DFT results

[r2SCAN] Mg2PtSn (Cmc21): DOS at the Fermi level (SOC included) = 0.31 per eV per atom